Simulation summary

K2Mo3O12Re in R-3m; GGA-PBEsol; ρ(300 K) for 8 nm × 8 nm wire: 28.2 μΩ-cm